| Formula | Case | Theory | Remark | Desorption energy of the gaseous product [eV] |
|---|---|---|---|---|
| OH-covered SiO<sub>2</sub> (0001) surface (α-quartz model) with 9.7 silanediol-type hydroxyls per nm², counted as OH | etch step (*O)2SiF2 + HF(g) + HF(g) → (*O)SiF3 + *OH + HF(g) (HF breaking the Si-O back bond, with a second HF as the proton's relay), periodic surface cell, 1.44 nm² in area | rev-vdW-DF2//r²SCAN+rVV10 | not checked against measurements; a better way to the gas may need less | 0.34 |
| OH/H-terminated Si(100)-(2×1), one of each per dimer, with all OH groups on the same side of the dimer row | reaction O-H* + MoO2Cl2 → O-MoO2Cl* + HCl (first ligand exchange), slab model with a 1.18 nm² lateral cell | HSE06-D3(BJ)//r²SCAN+rVV10 with a CCSD(T) cluster correction | not checked against measurements | 0.18 |
| hydroxylated monoclinic HfO2(-111), with 2.3 terminal OH and 2.3 bridging OH per nm² | reaction O-Hf(NEt2)3* + H2O → O-Hf(NEt2)2(OH)* + HNEt2 (co-reactant's ligand exchange; following O-H* + Hf(NEt2)4 → O-Hf(NEt2)3* + HNEt2; the grafted Hf is bonded to two O of the surface), 1.31 nm² cell | rev-vdW-DF2//r²SCAN+rVV10 | not checked against measurements; includes a rearrangement after desorption | -0.82 |